Simulation summary

## LiSr2CuH6 (P4/mmm)
r²SCAN results
magnetization M: 0.00 μB/atom

## SnRb2As2 (Ibam)
r2SCAN+rVV10 results
calculated Kane parameter E_p for the transition across the lowest direct bandgap: 0.00 eV

## Zr2AsTe2 (R-3m)
r2SCAN+rVV10 results
current spin polarization (I_maj − I_min)/(I_maj + I_min): 0.0 %
rms Fermi velocity: 6.30 10⁵ m/s
smallest principal plasma frequency: 1.85 eV
ρ × λ: 24.1 10⁻¹⁶ Ω m²
minimum ρλ over the transport axes: 17.6 10⁻¹⁶ Ω m²
ρλ figure of merit along the least favorable axis: 91.2 10⁻¹⁶ Ω m²

## OsMn3Ta2C (P4/mmm)
r²SCAN results
theoretical density: 13.08 g/cm^3
signed distance to the hull of all other phases (positive above): 527 meV atom⁻¹
cohesive energy: 5.72 eV atom⁻¹
DOS at the Fermi level: 0.46 per eV per atom

## Li8Ca3MgF16 (P4mm)
r²SCAN results
theoretical density: 2.93 g/cm^3
signed distance to the hull of all other phases (positive above): 28 meV atom⁻¹
cohesive energy: 4.80 eV atom⁻¹

## TlRbC4O4 (Cm)
HSE06, on the structure from r2SCAN results
ion-clamped dielectric constant from the HSE06 hybrid functional: 3.08

## Cd2Li5O4 (P2/c)
DD-RSH-CAM with spin-orbit coupling results
offset of the lowest direct gap above the band gap calculated with DD-RSH-CAM: 0.25 eV

## Mo4Sn3Te8Cl6 (P312)
HSE results
calculated energy band gap: 1.26 eV

## ReAlO4 (P2/c)
r²SCAN results
heat of formation: -2.30 eV atom⁻¹

## ZnLuCsSe3 (Cmcm)
HSE results
heat of formation: -1.57 eV atom⁻¹

## glaserite-type V2LuK3O8
r²SCAN results
remark: without LO-TO splitting
highest optical phonon frequency at Γ: 967 cm^-1

## RhRb2H7 (Fmm2)
HSE results
calculated energy band gap: 4.74 eV

## Mg(ClO2)2 (C2/c)
r2SCAN+rVV10 results
remark: without LO-TO splitting
highest optical phonon frequency at Γ: 948 cm^-1

## Rb4OF2 (I4/mmm)
r²SCAN results
heat of formation: -2.02 eV atom⁻¹

## AgNO3·H2O (C2)
HSE results
calculated minimum direct energy gap: 4.10 eV

## K2ReH9 (P-62m)
HSE results
calculated minimum direct energy gap: 6.52 eV

## Be3SrO4 (P-62c)
r²SCAN results
static dielectric constant κ: 8.3

## MoO2Br2 (Cc)
HSE results
calculated energy band gap: 1.87 eV

## BiPbRb (Imm2)
r2SCAN+rVV10 results
theoretical density: 7.45 g/cm^3
signed distance to the hull of all other phases (positive above): -41 meV atom⁻¹
cohesive energy: 2.54 eV atom⁻¹
DOS at the Fermi level: 0.19 per eV per atom

## Hg4BF5 (Cm)
optB86b-vdW results
magnetization M: 0.00 μB/atom

## PbSb2Te4 (R-3m)
r2SCAN, of the electrons alone results
double refraction: 0.945
real part of the refractive index: 5.620

## SnLi (P4/mmm)
r²SCAN results
electrical resistivity at 300 K: 8.6 μΩ-cm
measured: SnLi (P2/m): resistivity 30.1 μΩ cm (323 K, electrical conductivity)

## Bi2SnS4 (R-3m)
r²SCAN results
magnetization M: 0.00 μB/atom

## ThCeSb2N2 (P4mm)
r²SCAN results
heat of formation: -1.37 eV atom⁻¹